## underdense amorphous InGaZnO4 of density 5.53 g/cm³, In atom (neighbours O at 2.08, 2.11, 2.17, 2.17, 2.29 and 2.59 Å; nearest metal In at 3.18 Å; 5.01 Å from the defect) at an O vacancy (charge +1; the missing O was bonded to 4 In; nearest metals In at 2.2 Å, In at 2.3 Å, In at 2.5 Å, In at 2.5 Å and Ga at 3.5 Å)
r2SCAN results
remark: a learned potential made the glass; this form is never the stable one in HSE06
net s spin on the atom (in its PAW sphere): 0.003 electrons
net p spin on the atom (in its PAW sphere): 0.002 electrons
net d spin on the atom (in its PAW sphere): 0.001 electrons

## a-InGaZnO (In:Ga:Zn = 3:1:1), In atom (neighbours O at 2.20, 2.22, 2.26, 2.28, 2.29, 2.30 and 2.50 Å; nearest metal In at 3.10 Å; 4.39 Å from the defect) at an O vacancy (charge +1; the missing O was bonded to 3 In; nearest metals In at 2.0 Å, In at 2.1 Å, In at 2.3 Å, In at 3.3 Å and Ga at 3.6 Å)
HSE06 on r2SCAN geometries results
remark: a learned potential made the glass; it may ionize in a larger cell; this form is never the stable one in HSE06
net s spin on the atom (in its PAW sphere): 0.006 electrons
net p spin on the atom (in its PAW sphere): 0.001 electrons
net d spin on the atom (in its PAW sphere): 0.000 electrons

## amorphous In-Ga-Zn oxide (In:Ga:Zn = 1:3:6), O atom (neighbours Ga at 1.85 Å (which has 3 O), Ga at 1.86 Å (4 O), Zn at 2.08 Å (4 O); 2.98 Å from the defect) at an O vacancy (charge +1; the missing O was bonded to 2 Ga and 2 Zn; nearest metals Ga at 1.9 Å, Zn at 2.4 Å, Zn at 2.4 Å, Ga at 2.7 Å and Ga at 3.5 Å)
LAK on r2SCAN geometries results
remark: a learned potential made the glass; this form is never the stable one in HSE06
net s spin on the atom (in its PAW sphere): 0.006 electrons
net p spin on the atom (in its PAW sphere): 0.064 electrons

## amorphous Ga-Zn oxide (Ga:Zn = 5:1), Ga atom (neighbours O at 1.88, 1.88 and 1.89 Å; nearest metal Ga at 2.80 Å; 2.16 Å from the defect) with the most spin in its sphere at an O vacancy holding one H (charge 0; as H on metal; the missing O was bonded to 3 Ga; nearest metals Ga at 1.7 Å, Ga at 2.2 Å, Ga at 2.4 Å, Ga at 3.1 Å and Zn at 3.5 Å)
LAK on r2SCAN geometries results
remark: a learned potential made the glass; this form is never the stable one in HSE06
net s spin on the atom (in its PAW sphere): 0.198 electrons
net p spin on the atom (in its PAW sphere): 0.129 electrons
net d spin on the atom (in its PAW sphere): 0.001 electrons

## amorphous In-Zn oxide (In:Zn = 1:1), In atom (neighbours O at 2.04, 2.11, 2.12, 2.27 and 2.40 Å; nearest metal Zn at 3.27 Å; 5.8 Å from the defect) at an O vacancy (charge +1; the missing O was bonded to 1 In and 3 Zn; nearest metals In at 1.8 Å, Zn at 1.9 Å, Zn at 2.2 Å, Zn at 2.6 Å and Zn at 3.3 Å)
r2SCAN results
remark: a learned potential made the glass; it may ionize in a larger cell; this form is never the stable one in HSE06
net s spin on the atom (in its PAW sphere): 0.002 electrons
net p spin on the atom (in its PAW sphere): 0.000 electrons
net d spin on the atom (in its PAW sphere): 0.000 electrons

## amorphous In-Zn mixed oxide with a molar In-to-Zn ratio of 1:2, In atom (neighbours O at 2.10, 2.10, 2.12, 2.13, 2.37 and 2.52 Å; nearest metal In at 3.05 Å; 4.2 Å from the defect) at an O vacancy (charge +1; the missing O was bonded to 2 In and 2 Zn; nearest metals In at 1.8 Å, Zn at 2.0 Å, In at 2.6 Å, Zn at 3.0 Å and Zn at 3.0 Å)
HSE06 on r2SCAN geometries results
remark: a learned potential made the glass; this form is never the stable one in HSE06
net s spin on the atom (in its PAW sphere): 0.001 electrons
net p spin on the atom (in its PAW sphere): 0.000 electrons
net d spin on the atom (in its PAW sphere): 0.001 electrons

## amorphous Ga-Zn mixed oxide with a molar Ga-to-Zn ratio of 2:1, O atom (neighbours Ga at 1.84 Å (which has 4 O), Ga at 1.86 Å (3 O), Zn at 1.95 Å (4 O); 3.28 Å from the defect) at an O vacancy (charge +1; the missing O was bonded to 2 Ga and 1 Zn; nearest metals Ga at 1.9 Å, Zn at 2.0 Å, Ga at 2.2 Å, Ga at 3.2 Å and Ga at 3.5 Å)
LAK on r2SCAN geometries results
remark: a learned potential made the glass; this form is never the stable one in HSE06
net s spin on the atom (in its PAW sphere): 0.005 electrons
net p spin on the atom (in its PAW sphere): 0.046 electrons

## a-InGaZnO (In:Ga:Zn = 4:1:1), In atom (neighbours O at 2.07, 2.12, 2.21, 2.21, 2.25 and 2.37 Å; nearest metal Ga at 3.08 Å; 3.73 Å from the defect) at an O vacancy holding one H (charge 0; as H on metal; the missing O was bonded to 2 In, 1 Ga and 1 Zn; nearest metals Zn at 2.0 Å, In at 2.3 Å, In at 2.3 Å, Ga at 2.3 Å and Ga at 3.3 Å)
HSE06 on r2SCAN geometries results
remark: a learned potential made the glass; it may ionize in a larger cell; this form is never the stable one in HSE06
net s spin on the atom (in its PAW sphere): 0.003 electrons
net p spin on the atom (in its PAW sphere): 0.000 electrons
net d spin on the atom (in its PAW sphere): 0.000 electrons

## a-InGaZnO (In:Ga:Zn = 1:3:2), O atom (neighbours Ga at 1.84 Å (which has 3 O), Zn at 2.15 Å (4 O), In at 2.40 Å (6 O), In at 2.44 Å (6 O); 2.35 Å from the defect) at an O vacancy (charge +1; the missing O was bonded to 1 In and 3 Ga; nearest metals Ga at 1.6 Å, Ga at 1.8 Å, Ga at 2.3 Å, In at 2.4 Å and Ga at 3.2 Å)
r2SCAN results
remark: a learned potential made the glass; this form is never the stable one in HSE06
net s spin on the atom (in its PAW sphere): 0.005 electrons
net p spin on the atom (in its PAW sphere): 0.081 electrons

## amorphous In-Ga mixed oxide with a molar In-to-Ga ratio of 1:1, H atom (neighbours In at 2.44 Å (which has 5 O); nearest O at 2.69 and 2.73 Å; H at 0.760 Å) at an O vacancy holding two H (charge +1; as H2; the missing O was bonded to 1 In and 2 Ga; nearest metals Ga at 1.8 Å, In at 2.1 Å, Ga at 3.0 Å, Ga at 3.0 Å and Ga at 3.2 Å)
HSE06 on r2SCAN geometries results
remark: a learned potential made the glass; it may ionize in a larger cell; this form is never the stable one in HSE06
net s spin on the atom (in its PAW sphere): -0.002 electrons

## amorphous In-Ga mixed oxide with a molar In-to-Ga ratio of 3:1, In atom (neighbours O at 2.11, 2.13, 2.24, 2.43, 2.63 and 2.63 Å; nearest metal Ga at 2.96 Å; 1.92 Å from the defect) with the most spin in its sphere at an O vacancy (charge +1; the missing O was bonded to 3 In and 1 Ga; nearest metals Ga at 1.7 Å, In at 1.9 Å, In at 2.4 Å, In at 3.2 Å and Ga at 3.4 Å)
LAK on r2SCAN geometries results
remark: a learned potential made the glass; it may ionize in a larger cell; this form is never the stable one in HSE06
net s spin on the atom (in its PAW sphere): 0.097 electrons
net p spin on the atom (in its PAW sphere): 0.065 electrons
net d spin on the atom (in its PAW sphere): 0.003 electrons

## amorphous Ga-Zn mixed oxide with a molar Ga-to-Zn ratio of 1:1, Zn atom (neighbours O at 1.89, 1.97 and 2.02 Å; nearest metal Ga at 2.78 Å; 1.72 Å from the defect) at an O vacancy (charge +1; the missing O was bonded to 1 Ga and 2 Zn; nearest metals Zn at 1.7 Å, Ga at 1.9 Å, Zn at 2.1 Å, Ga at 3.1 Å and Ga at 3.4 Å)
HSE06 on r2SCAN geometries results
remark: a learned potential made the glass; this form is never the stable one in HSE06
net s spin on the atom (in its PAW sphere): 0.036 electrons
net p spin on the atom (in its PAW sphere): 0.053 electrons
net d spin on the atom (in its PAW sphere): 0.015 electrons

## am-Ga2O3, O atom (neighbours Ga at 1.83 Å (which has 4 O), Ga at 2.05 Å (6 O), Ga at 2.08 Å (4 O), Ga at 2.14 Å (5 O); 2.99 Å from the defect) at an O vacancy (charge +1; the missing O was bonded to 3 Ga; nearest metals Ga at 1.9 Å, Ga at 2.3 Å, Ga at 2.9 Å, Ga at 3.2 Å and Ga at 3.5 Å)
r2SCAN results
remark: a learned potential made the glass; this form is never the stable one in HSE06
net s spin on the atom (in its PAW sphere): 0.007 electrons
net p spin on the atom (in its PAW sphere): 0.043 electrons

## amorphous In-Ga-Zn oxide (In:Ga:Zn = 4:2:3), In atom (neighbours O at 2.06, 2.17, 2.18 and 2.31 Å; nearest metal Zn at 3.01 Å; 2.12 Å from the defect) with the most spin in its sphere at an O vacancy (charge +1; the missing O was bonded to 3 In and 1 Zn; nearest metals Zn at 2.0 Å, In at 2.1 Å, In at 2.5 Å, In at 3.0 Å and Zn at 3.6 Å)
HSE06 on r2SCAN geometries results
remark: a learned potential made the glass; it may ionize in a larger cell; this form is never the stable one in HSE06
net s spin on the atom (in its PAW sphere): 0.095 electrons
net p spin on the atom (in its PAW sphere): 0.043 electrons
net d spin on the atom (in its PAW sphere): 0.009 electrons

## amorphous In-Ga-Zn oxide (In:Ga:Zn = 1:4:1), O atom (neighbours Ga at 1.78 Å (which has 3 O), Ga at 1.90 Å (5 O), In at 2.20 Å (5 O); 2.95 Å from the defect) at an O vacancy (charge +1; the missing O was bonded to 1 In and 2 Ga; nearest metals Ga at 1.5 Å, Ga at 1.8 Å, In at 2.2 Å, Ga at 3.4 Å and In at 3.4 Å)
r2SCAN results
remark: a learned potential made the glass; this form is never the stable one in HSE06
net s spin on the atom (in its PAW sphere): 0.004 electrons
net p spin on the atom (in its PAW sphere): 0.074 electrons

## amorphous In-Ga mixed oxide with a molar In-to-Ga ratio of 1:2, O atom (neighbours Ga at 1.82 Å (which has 3 O), In at 2.13 Å (6 O), In at 2.13 Å (5 O); 2.86 Å from the defect) at an O vacancy (charge +1; the missing O was bonded to 2 In and 1 Ga; nearest metals Ga at 1.7 Å, In at 2.0 Å, In at 2.3 Å, Ga at 3.4 Å and Ga at 3.4 Å)
r2SCAN results
remark: a learned potential made the glass; this form is never the stable one in HSE06
net s spin on the atom (in its PAW sphere): 0.006 electrons
net p spin on the atom (in its PAW sphere): 0.057 electrons